| Crystal | Case | Theory | ¹⁴N isotropic hyperfine coupling constant [MHz] | Nitrogen-14 anisotropic hyperfine parameter (A∥ − a)/2 [MHz] | Quadrupolar coupling constant CQ for nitrogen-14 [MHz] | Local spin population from Voronoi analysis [electrons] |
|---|---|---|---|---|---|---|
| AlN (aluminium nitride) | Be–Mg defect pair (Be_Al–Mg_Al), charge 0, spin 1, about C1 symmetry, nucleus: N with 1 Be at 1.70 Å, 2 Al at 1.92 to 1.95 Å and 1 Mg at 2.21 Å, 3.22 Å from the atom with the most spin | DD-PBE0 on HSE06 geometries | 9.69 | 16.5 | 5.45 | 0.735 |